{"compound": "TbRuGa₃", "space_group": "Pm3̄m", "system": "Ag_{Ru} defect, 1/6 substitution", "method": "r2SCAN", "remark": "doubtful: the cells may be in different spin or electronic states, so their differences needn't come from the stated change", "electronic density of states near the Fermi level (within about 0.4 eV) [states/eV per atom]": 0.479, "spin polarization near the Fermi level [%]": -24.04, "net spin magnetic moment per cell [μ_B]": 35.98}
{"compound": "Y6CuBi2", "space_group": "P31m", "system": "neutral Cu-on-Y antisite (14-fold site), 27-atom cell", "method": "PBEsol", "remark": "doubtful: two programs disagree under PBEsol", "electronic density of states near the Fermi level (within about 0.4 eV) [states/eV per atom]": 1.146, "net spin magnetic moment per cell [μ_B]": 4.066}